{"formula": "tetragonal Sr2Pd3AlGe4", "sg": "P-4m2, tetragonal", "xc": "r²SCAN", "wavelength (dip in reflectance) [nm]": 460, "reflectance (dip in reflectance) [%]": 32}
{"formula": "rhombohedral Nb4VSn2", "sg": "R-3m, rhombohedral", "xc": "r²SCAN", "wavelength (dip in reflectance) [nm]": 420, "reflectance (dip in reflectance) [%]": 51}
{"formula": "NiIn2", "sg": "Fddd", "xc": "r²SCAN", "wavelength (dip in reflectance) [nm]": 660, "reflectance (dip in reflectance) [%]": 49}
{"formula": "orthorhombic CaNi2Al3", "sg": "Cmcm, orthorhombic", "xc": "r²SCAN", "wavelength (dip in reflectance) [nm]": 550, "reflectance (dip in reflectance) [%]": 44}
{"formula": "monoclinic SrNiBi2", "sg": "C2/m, monoclinic", "xc": "r²SCAN+rVV10", "wavelength (dip in reflectance) [nm]": 440, "reflectance (dip in reflectance) [%]": 33}
{"formula": "cubic Li2AgPb", "sg": "F-43m, cubic", "xc": "r²SCAN", "wavelength (dip in reflectance) [nm]": 570, "reflectance (dip in reflectance) [%]": 8}
{"formula": "cubic RhCu3", "sg": "Pm-3m, cubic", "xc": "r²SCAN", "wavelength (dip in reflectance) [nm]": 440, "reflectance (dip in reflectance) [%]": 54}
{"formula": "tetragonal La3AuZn2", "sg": "P4/mmm, tetragonal", "xc": "r²SCAN", "wavelength (dip in reflectance) [nm]": 610, "reflectance (dip in reflectance) [%]": 60}
{"formula": "orthorhombic Lu3Cu4Si4", "sg": "Immm, orthorhombic", "xc": "r²SCAN", "wavelength (dip in reflectance) [nm]": 520, "reflectance (dip in reflectance) [%]": 46}
{"formula": "ThSb2", "sg": "P4/nmm", "xc": "r²SCAN+rVV10", "wavelength (dip in reflectance) [nm]": 670, "reflectance (dip in reflectance) [%]": 41}
{"formula": "monoclinic TaPd2Cu2", "sg": "C2/m, monoclinic", "xc": "r²SCAN", "wavelength (dip in reflectance) [nm]": 410, "reflectance (dip in reflectance) [%]": 51}
{"formula": "rhombohedral LaMg2Au4In", "sg": "R-3m, rhombohedral", "xc": "r²SCAN", "wavelength (dip in reflectance) [nm]": 740, "reflectance (dip in reflectance) [%]": 60}
{"formula": "ScAuGe", "sg": "P-62m", "xc": "r²SCAN", "wavelength (dip in reflectance) [nm]": 650, "reflectance (dip in reflectance) [%]": 49}
{"formula": "cubic SrCu3Pd4O12", "sg": "Im-3, cubic", "xc": "r²SCAN+U", "wavelength (dip in reflectance) [nm]": 740, "reflectance (dip in reflectance) [%]": 38}
{"formula": "tetragonal Mg2NiIn2", "sg": "I4_1/amd, tetragonal", "xc": "r²SCAN", "wavelength (dip in reflectance) [nm]": 390, "reflectance (dip in reflectance) [%]": 63}
{"formula": "rhombohedral BaPdCuSi", "sg": "R3m, rhombohedral", "xc": "r²SCAN", "wavelength (dip in reflectance) [nm]": 390, "reflectance (dip in reflectance) [%]": 24}